With r²SCAN, we obtain for a Si vacancy with added 4 H near the interface of pseudomorphic Si0.75Ge0.25 on Si(001) (within Si0.75Ge0.25, 3.4 Å from interface no. 1) (remark: one site in one model; not checked against measurements) a binding energy (positive if bound) relative to 4 separate atoms of interstitial H 8.3 Å into the Si0.75Ge0.25 (Fermi level at mid-gap of Si0.75Ge0.25) of 8.39 eV and a binding energy (positive if bound) relative to 4 separate atoms of interstitial H 8.3 Å into the Si0.75Ge0.25 (Fermi level at the CBM of Si0.75Ge0.25) of 6.68 eV. Calculations on silver substituting for zinc neighboring sulfur substituting for oxygen in ZnO (charge 0, spin 1/2, about C3v symmetry, nucleus: Zn with 4 O at 1.95 to 2.01 Å, 2.95 Å from the atom with the most spin, mean of 3 alike) with DD-PBE0 on HSE06 geometries (remark: the isotropic part lacks core polarization) yield an a_iso(⁶⁷Zn) of -3.33 MHz and a ⁶⁷Zn anisotropic hyperfine constant b (A∥ = a + 2b) of 0.25 MHz. Calculations on the silicon nitride wet-etch step in which H2O cleaves the Si-N bond of the model cluster Si(NH2)2(OH)-NHSiH3 in aqueous solution (+6 explicit H2O, pure H2O, associative) with ωB97M-V/C-PCM//B3LYP-D4 (remark: this method missed its lab check; in ωB97M-V/SMD it lies below a neighboring minimum, so is no barrier from that side) yield a G_rel of the 1st TS (forming Si–O bond, 25 °C, zero at separated reactants) of 57.7 kJ mol⁻¹, a G_rel of the 2nd TS (H transfer, 25 °C, reference: reactants at infinite separation) of 53.9 kJ mol⁻¹, a Gibbs free energy change at 25 °C from the separated reactants to the third transition state (2 H transfers) of 50.0 kJ mol⁻¹, a ΔG‡ of TS5 measured from the separated reactants (H-transfer step, 25 °C) of 35.2 kJ mol⁻¹ and a Gibbs energy of the sixth activated complex (Si-N cleavage) minus the summed Gibbs energies of the isolated reactants at 25 °C of 25.0 kJ mol⁻¹. With ωB97M-V//r2SCAN+rVV10, we obtain for the etch step (*O)2SiF2 + Cl2(g) → (*O)SiClF2 + *OCl (Cl2 breaking the Si-O back bond; once the site has reacted with 1 HF) on a-SiO2 with 4.1 F/nm² (starting geometry around one Si atom: Si-F bonds of 1.56 and 1.57 Å, Si-O bonds of 1.60 and 1.60 Å, in a cell of 1.45 nm²) (remark: not checked against measurements; one patch of a glass that a learned potential made; one site of one small amorphous model; the surface is metastable, as it has a lower form) a pre-reaction adsorption energy, negative for a bound state of -0.30 eV, a ΔE from the separated reactants to the product of 1.26 eV and a best-site reaction energy, ΔEr, with the separated reactants as the zero of energy of 0.98 eV. Calculations on loss of cyclopentadienyl from Al(CH3CH(CH2)CH3)2(Cp)* to give Al(CH3CH(CH2)CH3)2* and (Cp)* on the Al termination of NiAl(100) with r2SCAN+rVV10//rev-vdW-DF2 (remark: the same calculation in rev-vdW-DF2 missed its lab check; a bond is so stretched that an adsorbate may be little more than its pieces; an adsorbate's ring lies on the surface, and has nearly left its metal; the barrier may be far too high, as the path may not begin at the reactant's lowest pose; the path may not begin at the reactant's pose) yield an intrinsic activation energy of the surface step, from the adsorbed reactant of 1.36 eV. With DD-RSH-CAM, we obtain for cadmium substituting for hafnium in t-HfO2 a trap level Et − Ev (0/2-) of 2.22 eV and a trap depth Ec − Et (0/2-) of 5.13 eV. Calculations on thermal Mo ALD on Mo(111) using sequential pulses of CpMo(CO)2(NO), O2 and H2 (doses: 10 Pa for 2 s then 100 Pa for 10 s then 100 Pa for 10 s, with 5 s purges) with a mean-field microkinetic model on rev-vdW-DF2 (worse than guessing on published processes) (remark: this model missed its lab check; the precursor already loosens a ligand as it lands; the model has no sink for the precursor's carbon, so any that stays limits growth; saturation is unsure, as dense layers rebuild the surface; no growth of Mo, with solid MoO2 favoured; that may be false, as this functional puts deposition too far uphill) yield a net GPC (Mo, 100 °C) of 0.00 atoms/nm² and a net GPC (Mo, 200 °C) of 0.00 atoms/nm². Calculations on the ligand transfer F* + AlCl(CH3)2 → CH3* + AlFCl(CH3), which hands CH3 to a top Sc atom (originally bonded to 5 F; already with 1 CH3 in place of as many F) on ScF3(100) at its fivefold site (1.62 nm² cell) with RPBE//r2SCAN+rVV10 (remark: r2SCAN+rVV10 missed its lab check on barriers; a higher saddle may lie on the way; a lower path may exist; other bonds change too) yield an intrinsic activation energy (relative to the adsorbed reactant) of 1.89 eV, a saddle-point energy relative to the separated reactants of 1.00 eV and an ETS − E_products(ads) of 0.28 eV. With DD-RSH-CAM, we obtain for Ru on Ba's site in rhombohedral BaTiO3 (R3m) (remark: not converged with the cell's size; less sure for a partly filled d or f shell) a trap level Et − Ev (0/-) of 3.91 eV and a trap depth Ec − Et (0/-) of 1.28 eV. With HSE, we obtain for cadmium substituting for silicon in zinc-blende Si0.5Ge0.5 (F-43m, no. 216) (an ordered alloy, charge -1, spin 1/2, about Cs symmetry, nucleus: Ge with 3 Si at 2.36 to 2.39 Å and 1 Cd at 2.52 Å, 4.14 Å from the atom with the most spin, mean of 2 alike) (remark: sensitive to the k-mesh; the isotropic part lacks core polarization) a ⁷³Ge principal hyperfine coupling constant of smallest magnitude of -2.03 MHz, a ⁷³Ge hyperfine principal value A2 (ordered by magnitude) of -2.25 MHz and a principal ⁷³Ge HFCC of greatest magnitude of -8.48 MHz. With GGA-PBEsol, we obtain for Ta (bcc) sigma-5 (310)[001] symmetric tilt boundary containing C (1.04 nm² per solute atom) (remark: the same calculation in r2SCAN missed its lab check) a minimum segregation energy over all sites, relative to an interstitial site in bulk Ta (negative if bound) of -1.04 eV. With r²SCAN, we obtain for a Zn atom (bonded to 4 O at 1.91 to 1.97 Å) in a-InGaZnO (In:Ga:Zn = 5:1:6) (pristine structure from quench run 5) (remark: such values missed their lab check; a learned potential made the glass) an electric quadrupole interaction constant C_Q(⁶⁷Zn) of 13.1 MHz and an EFG asymmetry parameter η of 0.65. Calculations on dissolved Sc in Nb2N (P-31m) (rich limits set by the pure elements or spontaneous vacancies, ignoring other compounds) with r²SCAN (remark: this method missed its lab check) yield a Nb-rich equilibrium activation enthalpy of diffusion via V_Nb, with its most stable site as the zero of energy of 6.13 eV and an equilibrium activation energy for diffusion by the Nb vacancy mechanism, relative to its most stable site (N-rich limit) of 4.55 eV. With LDA, we obtain for ZrSSe/ZrSe2 heterobilayer (top/bottom) in AbC/AcB stacking, upper layer Se-Zr-S bottom to top (registry given bottom first, anions in caps, strained to a shared lattice constant a) (remark: not checked against measurements; rough, as the gap is nearly or fully closed) a VBM relative to the vacuum level above of -5.428 eV and a CBM energy referenced to the top-surface vacuum level of -5.357 eV. With HSE, we obtain for beryllium substituting for aluminum in luzonite Ga0.75Al0.25As (P-43m, no. 215) (ordered alloy, chemical potentials referenced to the elemental phases) (remark: not checked against measurements) an E_form (EF at midgap) of 0.66 eV, a preferred defect charge q with the electron chemical potential at mid-gap of -1 e and a formation energy E_f of the defect with charge -1 for a Fermi level at the top of the valence band of 1.49 eV. With rev-vdW-DF2, we obtain for dissociation of adsorbed cyclo[CH2CH2CH2CH2CH] into adsorbed cyclo[CH2CH2CH2CHCH] and adsorbed H on the Si/Ti-terminated C54-TiSi2(131) slab (axis convention a < b < c) (remark: this method missed its lab check) an intrinsic activation energy of the surface step, from the adsorbed reactant of 0.69 eV.